{"compound": "CrFe₂Pt", "space_group": "P4/mmm, tetragonal", "method": "r²SCAN", "n(Cr 3d) per atom summed over filled states": 4.9, "occupied Cr 3d band centre relative to E_F [eV]": -2.76, "n(Fe 3d) per atom summed over filled states": 6.7, "occupied Fe 3d band centre relative to E_F [eV]": -3.07, "n(Pt 5d) per atom summed over filled states": 9.0, "occupied Pt 5d band centre relative to E_F [eV]": -4.43}
{"compound": "U₃Fe₄Ge₄", "space_group": "Immm, orthorhombic", "method": "r²SCAN", "n(Ge 4s) per atom summed over filled states": 1.3, "occupied Ge 4s band centre relative to E_F [eV]": -8.85, "n(Ge 4p) per atom summed over filled states": 2.9, "occupied Ge 4p band centre relative to E_F [eV]": -2.88}
{"compound": "La₂Ir₄InSb₃", "space_group": "P4̄m2, tetragonal", "method": "r²SCAN", "n(La 5d) per atom summed over filled states": 2.2, "occupied La 5d band centre relative to E_F [eV]": -2.73, "n(La 4f) per atom summed over filled states": 0.2, "occupied La 4f band centre relative to E_F [eV]": -1.93, "n(Ir 5d) per atom summed over filled states": 8.2, "occupied Ir 5d band centre relative to E_F [eV]": -2.92}
{"compound": "Sc₄Ru₂Sn₅", "space_group": "P2/m, monoclinic", "method": "r²SCAN", "n(Sn 5p) per atom summed over filled states": 2.8, "occupied Sn 5p band centre relative to E_F [eV]": -3.01}
{"compound": "LuPtGa", "space_group": "Pnma, orthorhombic", "method": "r²SCAN", "n(Ga 4s) per atom summed over filled states": 1.1, "occupied Ga 4s band centre relative to E_F [eV]": -7.01, "n(Ga 4p) per atom summed over filled states": 2.4, "occupied Ga 4p band centre relative to E_F [eV]": -3.19}
{"compound": "La₄AuGa₁₂", "space_group": "Im3̄m, cubic", "method": "r²SCAN", "n(La 5d) per atom summed over filled states": 2.4, "occupied La 5d band centre relative to E_F [eV]": -2.55, "n(La 4f) per atom summed over filled states": 0.2, "occupied La 4f band centre relative to E_F [eV]": -1.46, "n(Au 5d) per atom summed over filled states": 9.5, "occupied Au 5d band centre relative to E_F [eV]": -5.03}
{"compound": "Y₂Rh₂O₇", "space_group": "Fd3̄m, cubic", "method": "r²SCAN", "n(Y 4d) per atom summed over filled states": 1.1, "occupied Y 4d band centre relative to E_F [eV]": -4.02, "n(Rh 4d) per atom summed over filled states": 6.9, "occupied Rh 4d band centre relative to E_F [eV]": -3.14, "n(O 2p) per atom summed over filled states": 4.9, "occupied O 2p band centre relative to E_F [eV]": -3.63}
{"compound": "La₃Y₂Sb₃", "space_group": "P6₃/mcm, hexagonal", "method": "r²SCAN+rVV10", "n(La 5d) per atom summed over filled states": 2.2, "occupied La 5d band centre relative to E_F [eV]": -1.71, "n(La 4f) per atom summed over filled states": 0.1, "occupied La 4f band centre relative to E_F [eV]": -1.69, "n(Y 4d) per atom summed over filled states": 2.1, "occupied Y 4d band centre relative to E_F [eV]": -1.83}
{"compound": "FePd₆Au", "space_group": "P4/mmm, tetragonal", "method": "r²SCAN", "n(Fe 3d) per atom summed over filled states": 6.3, "occupied Fe 3d band centre relative to E_F [eV]": -3.98, "n(Pd 4d) per atom summed over filled states": 9.3, "occupied Pd 4d band centre relative to E_F [eV]": -2.65, "n(Au 5d) per atom summed over filled states": 9.7, "occupied Au 5d band centre relative to E_F [eV]": -4.12}
{"compound": "Cu₃ScTe₄", "space_group": "P4̄3m, cubic", "method": "r²SCAN+rVV10", "n(Cu 3d) per atom summed over filled states": 9.7, "occupied Cu 3d band centre relative to E_F [eV]": -2.53, "n(Sc 3d) per atom summed over filled states": 1.9, "occupied Sc 3d band centre relative to E_F [eV]": -1.94, "n(Te 5s) per atom summed over filled states": 1.8, "occupied Te 5s band centre relative to E_F [eV]": -10.95}
{"compound": "C₆H₈N₂O₆", "space_group": "P1̄, triclinic", "method": "r²SCAN+rVV10", "n(C 2p) per atom summed over filled states": 2.2, "occupied C 2p band center relative to the valence band maximum [eV]": -5.03, "n(H 1s) per atom summed over filled states": 0.5, "occupied H 1s band center relative to the valence band maximum [eV]": -6.37, "n(O 2p) per atom summed over filled states": 4.8, "occupied O 2p band center relative to the valence band maximum [eV]": -3.24}
{"compound": "Sr₂Pb₂EuCu₃O₈", "space_group": "P4/mmm, tetragonal", "method": "r²SCAN+U", "n(Eu 4f) per atom summed over filled states": 6.3, "occupied Eu 4f band center relative to the valence band maximum [eV]": -1.40, "n(Cu 3d) per atom summed over filled states": 9.3, "occupied Cu 3d band center relative to the valence band maximum [eV]": -3.58, "n(O 2p) per atom summed over filled states": 5.1, "occupied O 2p band center relative to the valence band maximum [eV]": -2.86}
{"compound": "Cu₃Cr₄O₁₂", "space_group": "Im3̄, cubic", "method": "r²SCAN+U", "n(Cu 3d) per atom summed over filled states": 9.1, "occupied Cu 3d band centre relative to E_F [eV]": -4.50, "n(Cr 3d) per atom summed over filled states": 4.0, "occupied Cr 3d band centre relative to E_F [eV]": -3.42, "n(O 2p) per atom summed over filled states": 4.9, "occupied O 2p band centre relative to E_F [eV]": -3.89}
{"compound": "Pd₂Pt₃Ga₂", "space_group": "C2/m, monoclinic", "method": "r²SCAN", "n(Pd 4d) per atom summed over filled states": 9.3, "occupied Pd 4d band centre relative to E_F [eV]": -2.91, "n(Pt 5d) per atom summed over filled states": 9.0, "occupied Pt 5d band centre relative to E_F [eV]": -3.23, "n(Ga 4s) per atom summed over filled states": 1.1, "occupied Ga 4s band centre relative to E_F [eV]": -7.60}
{"compound": "LaCu2Zn2", "space_group": "I4/mmm", "method": "r²SCAN", "n(Zn 3d) per atom summed over filled states": 10, "occupied Zn 3d band centre relative to E_F [eV]": -7.38}
{"compound": "LaZnSbO", "space_group": "R3̄m, rhombohedral", "method": "r²SCAN", "n(Sb 5s) per atom summed over filled states": 1.7, "occupied Sb 5s band center relative to the valence band maximum [eV]": -9.80, "n(Sb 5p) per atom summed over filled states": 4.4, "occupied Sb 5p band center relative to the valence band maximum [eV]": -2.85, "n(O 2p) per atom summed over filled states": 4.8, "occupied O 2p band center relative to the valence band maximum [eV]": -4.55}
{"compound": "LaMg₂Au₄In", "space_group": "R3̄m, rhombohedral", "method": "r²SCAN", "n(In 5s) per atom summed over filled states": 1.5, "occupied In 5s band centre relative to E_F [eV]": -5.64, "n(In 5p) per atom summed over filled states": 2.8, "occupied In 5p band centre relative to E_F [eV]": -3.61}
{"compound": "Ac₂SnAt₂", "space_group": "R3̄m, rhombohedral", "method": "r²SCAN+rVV10", "n(Ac 6d) per atom summed over filled states": 1.9, "occupied Ac 6d band center relative to the valence band maximum [eV]": -2.09, "n(Ac 5f) per atom summed over filled states": 0.3, "occupied Ac 5f band center relative to the valence band maximum [eV]": -1.90, "n(Sn 5s) per atom summed over filled states": 1.3, "occupied Sn 5s band center relative to the valence band maximum [eV]": -6.17}
{"compound": "BiAsO₃", "space_group": "P2₁/c, monoclinic", "method": "r²SCAN", "n(Bi 6s) per atom summed over filled states": 1.8, "occupied Bi 6s band center relative to the valence band maximum [eV]": -8.85, "n(Bi 6p) per atom summed over filled states": 1.4, "occupied Bi 6p band center relative to the valence band maximum [eV]": -4.08, "n(As 4s) per atom summed over filled states": 1.2, "occupied As 4s band center relative to the valence band maximum [eV]": -7.14}
{"compound": "Fe₂CoAl", "space_group": "P4mm, tetragonal", "method": "r²SCAN", "n(Fe 3d) per atom summed over filled states": 6.8, "occupied Fe 3d band centre relative to E_F [eV]": -2.68, "n(Co 3d) per atom summed over filled states": 7.9, "occupied Co 3d band centre relative to E_F [eV]": -2.39, "n(Al 3p) per atom summed over filled states": 2.6, "occupied Al 3p band centre relative to E_F [eV]": -4.06}
{"compound": "TiVCrFe", "space_group": "P4mm, tetragonal", "method": "r²SCAN", "n(Fe 3d) per atom summed over filled states": 6.8, "occupied Fe 3d band centre relative to E_F [eV]": -2.39}
{"compound": "Hf3TaC4", "space_group": "R-3m", "method": "r²SCAN", "n(Hf 5d) per atom summed over filled states": 2.8, "n(Ta 5d) per atom summed over filled states": 3.6, "n(C 2p) per atom summed over filled states": 3.4, "occupied C 2p band centre relative to E_F [eV]": -3.61}
{"compound": "ScThI₆", "space_group": "P3̄1m, trigonal", "method": "r²SCAN+rVV10", "n(Sc 3d) per atom summed over filled states": 1.7, "occupied Sc 3d band center relative to the valence band maximum [eV]": -2.38, "n(Th 6d) per atom summed over filled states": 2.4, "n(Th 5f) per atom summed over filled states": 0.6, "occupied Th 5f band center relative to the valence band maximum [eV]": -2.42, "n(I 5p) per atom summed over filled states": 5.2}
{"compound": "Ag₃Zn₃Al₂", "space_group": "C2/m, monoclinic", "method": "r²SCAN", "n(Ag 4d) per atom summed over filled states": 9.8, "occupied Ag 4d band centre relative to E_F [eV]": -5.73, "n(Zn 3d) per atom summed over filled states": 10, "occupied Zn 3d band centre relative to E_F [eV]": -7.99, "n(Al 3p) per atom summed over filled states": 2.9, "occupied Al 3p band centre relative to E_F [eV]": -4.09}